Calculated properties

Within MACE-MPA-0 (machine-learned potential), a neutral Hf vacancy (11-fold site) in hafnium copper arsenide Hf6CuAs2 [P31m] (27-atom cell, chemical potentials of the pure elements) is found to have an energy of formation of 2.3 eV.